1. amorphous SiO2 with 4.1 OH per nm², reaction O-H* + InCp → O-In* + CpH (InCp = (cyclopentadienyl)indium) at a full inhibitor layer of (dimethylamino)trimethylsilane (bound by SiMe3(NMe2) + H* → SiC3H9* + C2H7N; 2.8 per nm²), 1.45 nm² cell: optB88-vdW//r²SCAN+rVV10 (remark: not checked against measurements; one patch of a glass that a learned potential made; the slab has a lower form) energy of the transition state with respect to the separated reactants 0.95 eV, activation energy Ea referenced to the adsorbed state 1.54 eV, ΔETS, inhibited minus uninhibited surface, each at its best site 1.15 eV, energy change of reaction from isolated reactants to adsorbed products -0.32 eV, reaction energy from the separated reactants to the separated products 0.05 eV